Crystal  Space group  Theory  Remark  Result
hexagonal Ga₃AuY₃Ge₂  P-62m, hexagonal  r2SCAN meta-GGA  -  colour CIELAB (L*) 78; colour CIELAB (a*) 1; colour CIELAB (b*) -5; colour CIELAB (C*) 5
monoclinic SrSeO₃  P2₁/c, monoclinic  HSE06 hybrid DFT  -  calculated band gap 5.89 eV
monoclinic SrP₂S₆  C2/c, monoclinic  r²SCAN+rVV10  elastically unstable  elastic constant (C46) 2.7 GPa
tetragonal NbO₂  I4₁/amd, tetragonal  r2SCAN meta-GGA  -  mean Bader charge (Nb) 2.47 e; mean Bader charge (O) -1.23 e
monoclinic Sn₂PO₄  C2, monoclinic  r²SCAN+rVV10  -  permittivity at 633 nm (ε1) -0.09; permittivity at 633 nm (ε2) 0.54
FeRh9Pt2  P4/mmm  r2SCAN meta-GGA  -  calculated band gap with spin-orbit coupling 0.00 eV
triclinic C₈H₄FN₃O₃  P-1, triclinic  r²SCAN+rVV10  -  electron mass (at 11° from [101]) 3.3 m_e; electron mass (at 19° from [110]) 10 m_e; electron mass (at 21° from [1−1−1]) 18 m_e
monoclinic C₄H₄N₈  P2₁/c, monoclinic  r²SCAN+rVV10  -  electron mass (along b) 4.2 m_e; electron mass (at 12° from a) 4.9 m_e; electron mass (at 12° from the normal to the ab plane) 16 m_e
monoclinic Mo₂Y₂Si₂C  C2/m, monoclinic  r2SCAN meta-GGA  -  field gradient Vzz (Si) 2.37 ×10²¹ V/m²; field gradient's asymmetry (Si) 0.47; field gradient Vzz (C) -3.08 ×10²¹ V/m²; field gradient's asymmetry (C) 0.55
triclinic Ti₁₉O₃₀  P1, triclinic  r²SCAN+U  -  shear modulus 69.3 GPa; Young's modulus 184 GPa; Poisson ratio 0.33; density 4.33 g/cm³; hydrostatic bulk modulus 179 GPa; universal anisotropy index 0.15
U2Ni2Sn  P4/mbm  r2SCAN meta-GGA  -  nearest neighbours (Ni–Ni) 2.58 Å; nearest neighbours (U–Ni) 2.77 Å; nearest neighbours (Ni–Sn) 2.92 Å
triclinic HgScC₂O₆  P-1, triclinic  r2SCAN meta-GGA  -  electron density of states mass 10 m_e; effective density of conduction states at 300 K 8.5e+20 per cm³; distance to the next conduction band 1.07 eV; hole mass 3.8 m_e; hole density of states mass 4.6 m_e; effective density of valence states at 300 K 2.5e+20 per cm³